| formula | space group | method | net spin moment [Bohr magnetons per atom] |
|---|---|---|---|
| NiSi₃P₄ | P4̄3m | r²SCAN | 0.0 |
| Yb2Sn | P63/mmc | r²SCAN | 0.0 |
| In-Sn compound In₂Sn | I4/mmm | r²SCAN | 0.0 |
| BaCuSeF | P4/nmm | HSE | 0.0 |
| Zn₃PF₃ | I4mm | r2SCAN+rVV10 | 0.0 |
| Na2GeWN4 | Pmn21 | r²SCAN | 0.0 |
| Li2SnGe2 | P4/mbm | r²SCAN | 0.0 |
| InSn2F5 | P-1 | r²SCAN | 0.0 |
| Li₆BeAlSi (lithium beryllium aluminum silicide) | P6̄m2 | r²SCAN | 0.0 |
| Lu-Rh-Ir compound Lu₂RhIr | P4/mmm | r²SCAN | 0.0 |
| TiTaB | Fmmm | r²SCAN | 0.0 |
| BaCoIrGe₂ (barium cobalt iridium germanide) | I4̄m2 | GGA-PBEsol | 0.0 |
| SnSO₄ | P2₁/m | r²SCAN | 0.0 |
| LuCdCBr | P-3m1 | r2SCAN+D4 | 0.0 |
| Cu2GeS3 | C2221 | HSE | 0.0 |
| LuCuSb₂ (lutetium copper antimonide) | P4/nmm | r²SCAN | 0.0 |
| LiClO₄ | Pna2₁ | r²SCAN | 0.0 |
| SrH₂ (strontium hydride) | P4/nmm | HSE | 0.0 |
| Lu2PdO4 | Cmce | r²SCAN | 0.0 |
| Th₂AgSi₃ (thorium silver silicide) | P6̄m2 | r²SCAN | 0.0 |
| LiCoAl₂O₅ (lithium cobalt aluminum oxide) | P2/m | r2SCAN+U | 0.0 |
| Bi₂InSe₄Cl | R3m | r2SCAN+rVV10 | 0.0 |
| CsZnAlS₃ (cesium zinc aluminum sulfide) | Amm2 | r²SCAN | 0.0 |
| Cs₂VO₃F | Cm | r2SCAN+rVV10 | 0.0 |